First-principles data

PBEsol + Landauer transport predicts that the Σ3 (111)[1-10] symmetric tilt grain boundary in fluorite NiSi2 (remark: the same calculation in r2SCAN missed its lab check on pure metals' clean boundaries) has a specific resistance of 3.80 fΩ m², a mean electron reflection probability of 69.9 % and an area-normalised Landauer conductance, G/A of 0.1842 ×10¹⁵ S/m².
LAK + Landauer transport gives the (32-52) twinning boundary in Ru (hcp) (remark: the same calculation in r2SCAN missed its lab check) a specific resistance of 0.740 fΩ m², a mean electron reflection probability of 53.3 % and an area-normalised Landauer conductance, G/A of 0.7201 ×10¹⁵ S/m².